Simulation summary

* Sn3TiSe8, freestanding sheet, +1.5% uniaxial strain in its plane, at right angles to a shortest lattice vector, other dimensions held: r2SCAN+D3(BJ) ionisation energy 6.07 eV